DFT results

C monomer on Hf(0001) | DFT-PBEsol (remark: the same calculation in r2SCAN+rVV10 missed its lab check on barriers; the adatom is metastable, as it's lower once it enters or rearranges the surface; it may sink or react before it hops) | hopping diffusion barrier in the easiest direction: 0.910 eV
single adatom of Cu on Al(111) with one quarter of its top-layer sites taken by Ta | r2SCAN+rVV10 (remark: not checked against measurements; the adatom is metastable, as it's lower once it enters or rearranges the surface; the added element's arrangement is assumed) | hopping diffusion barrier in the easiest direction: 0.274 eV
a single Cr adatom on Ni(111) | RPBE (remark: the same calculation in r2SCAN+rVV10 missed its lab check on barriers) | hopping diffusion barrier in the easiest direction: 0.036 eV
a single Ti adatom on monolayer h-BN under 3% of biaxial tension | DFT-PBEsol (remark: the same calculation in r2SCAN+rVV10 missed its lab check on barriers; a closer site of lower spin may have been missed) | hopping diffusion barrier in the easiest direction: 0.310 eV
single Al atom adsorbed on Ag(111) at a biaxial strain of −3% | DFT-PBEsol (remark: not checked against measurements) | hopping diffusion barrier in the easiest direction: 0.065 eV | barrier for exchange with a surface atom: 0.717 eV
Au monomer on Rh(111) | RPBE (remark: the same calculation in r2SCAN+rVV10 missed its lab check on barriers) | hopping diffusion barrier in the easiest direction: 0.109 eV
Mg/Cl/Si(100)-(2×1) (single Mg adatom, one Cl per dimer atom) | HSE06//r2SCAN+rVV10 (remark: the same calculation in r2SCAN+rVV10 missed its lab check on barriers; the adatom is metastable, as it's lower once it enters or rearranges the surface; it may sink or react before it hops; may depend on the cell and k-mesh) | hopping diffusion barrier in the easiest direction: 0.738 eV
Fe monomer on Zr(0001) | RPBE (remark: the same calculation in r2SCAN+rVV10 missed its lab check on barriers; the adatom is metastable, as it's lower once it enters or rearranges the surface; functionals disagree on its spin; the slab's magnetism may be an artefact) | hopping diffusion barrier in the easiest direction: 0.231 eV
Ti monomer on Nb(100) | RPBE (remark: the same calculation in r2SCAN+rVV10 missed its lab check on barriers; functionals disagree on its spin) | hopping diffusion barrier in the easiest direction: 0.514 eV
single adatom of W on Ru(0001) with one quarter of its top-layer sites taken by Cu | r2SCAN+rVV10 (remark: not checked against measurements; the program warned about an electronic state; the slab's magnetism may be an artefact; the added element's arrangement is assumed) | hopping diffusion barrier in the easiest direction: 1.448 eV
Bi monomer on W(100) | r2SCAN+rVV10 (remark: this method missed its lab check on barriers; the slab's magnetism may be an artefact) | hopping diffusion barrier in the easiest direction: 0.959 eV | hopping diffusion barrier in the second easiest direction: 1.225 eV
single Au adatom on one-layer WS2 | HSE06//r2SCAN+rVV10 (remark: the same calculation in r2SCAN+rVV10 missed its lab check on barriers) | hopping diffusion barrier in the easiest direction: 0.083 eV